DFT results

Calculations on the reaction C8H11O3Si* + H2O → C8H12O3Si + OH* at a full inhibitor layer of trimethoxy(phenyl)silane (bound by SiPh(OMe)3 + H* → SiC8H11O2* + CH4O; 2.5 per nm²) on amorphous HfO2 with 6.7 OH per nm² (1.19 nm² cell, gas at 10 Pa) with transition-state theory on ωB97M-V//r2SCAN+rVV10 (remark: r2SCAN+rVV10 missed its lab check on layers' densities and losses; a higher saddle may lie on the way; an unconfirmed saddle; one patch of a glass that a learned potential made; the loss may only thin the layer; with estimated vibrations) yield a lg(r$_{net}$ / s⁻¹) per site, competing pathways excluded, T = 150 °C of -4.9, a lg(r$_{net}$ / s⁻¹) per site, competing pathways excluded, T = 250 °C of -3.7, a lg(r$_{net}$ / s⁻¹) per site, competing pathways excluded, T = 350 °C of -2.9 and a lg(r$_{net}$ / s⁻¹) per site, competing pathways excluded, T = 450 °C of -2.4.